Calculated properties

According to rev-vdW-DF2, N adatom on Mo(321) precovered with 14.4 NH per nm² (1.11 nm² cell) (remark: the layer rearranges into a higher form than its reference, and a lower one may exist; the search may have missed a lower arrangement of the layer) has a shortest N–Mo bond length between adsorbate and surface of 2.02 Å.

At the rev-vdW-DF2 level, the SiFN(CH₃)₂ adsorbate on a Mo/Si-terminated (110) slab of tetragonal MoSi₂ shows a shortest N–Mo bond length between adsorbate and surface of 2.36 Å, a shortest Si-Si bond length at the adsorbate/surface interface of 2.29 Å, a shortest Si–Mo bond length between adsorbate and surface of 2.87 Å, a C–N bond distance in the adsorbate of 1.48 Å, a N–Si bond distance in the adsorbate of 1.82 Å and a Si–F bond distance in the adsorbate of 1.63 Å.